DFT results

- triclinic Hf2Nb2C3 in P-1, triclinic: r2SCAN+SOC electronic density of states near the Fermi level (within about 0.4 eV) 0.305 states/eV per atom
- tetragonal Y3ScAl4 in P4/mmm, tetragonal, Zn_Al (8-fold site), 1 in 16: r2SCAN electronic density of states near the Fermi level (within about 0.4 eV) 0.438 states/eV per atom
- SnPd7Te8 in Cm, far pair: HSE06 electronic density of states near the Fermi level (within about 0.4 eV) 0.457 states/eV per atom
- hexagonal Mg9Si5 in P63/m, hexagonal, Li_Mg (4-fold site), 1 in 18: PBEsol electronic density of states near the Fermi level (within about 0.4 eV) 0.210 states/eV per atom
- metallic rhodium, Mo_Rh, 1 in 27: vdW-DF-C09 electronic density of states near the Fermi level (within about 0.4 eV) 1.264 states/eV per atom
- trigonal Sn6Ge5Si in P3m1, trigonal, Al_Ge (site 2 of 5), 1 in 15: optB86b-vdW electronic density of states near the Fermi level (within about 0.4 eV) 0.141 states/eV per atom
- PtNi3Al4 in I4/mmm, neutral Pt vacancy, 32-atom cell: HSE06 electronic density of states near the Fermi level (within about 0.4 eV) 0.314 states/eV per atom
- tetragonal ordered MgGa4.5Al0.5 in P4/mmm, tetragonal, Si_Ga (site 1 of 4), 1 in 18: r2SCAN+D3(BJ) electronic density of states near the Fermi level (within about 0.4 eV) 0.361 states/eV per atom
- hexagonal Ti2MoAlC2 in P63mc, hexagonal: PBEsol electronic density of states near the Fermi level (within about 0.4 eV) 0.346 states/eV per atom
- tetragonal NbWMo14 in P4/mmm, tetragonal, H_i⁰, 32-atom cell: HSE06 electronic density of states near the Fermi level (within about 0.4 eV) 0.418 states/eV per atom
- MnAl12 in Im-3, Li substituting for Mn, 1 in 4: PBEsol electronic density of states near the Fermi level (within about 0.4 eV) 0.357 states/eV per atom
- trigonal ordered PtS0.75Te1.25 in P3m1, trigonal, Se_Te (site 2 of 5), 1 in 20: r2SCAN+rVV10 electronic density of states near the Fermi level (within about 0.4 eV) 0.331 states/eV per atom